With DFT (LDA), we obtain for the (112̄0) NiAs-type nickel bismuthide surface (10.3 Å film) (remark: doubtful: it includes the strain energy of another functional's geometry) a surface energy of 1.02 J/m2.
Calculations on Al2NP in R-3m with TPSS yield a density of states within about 0.4 eV of the Fermi level of 0.192 states/eV per atom.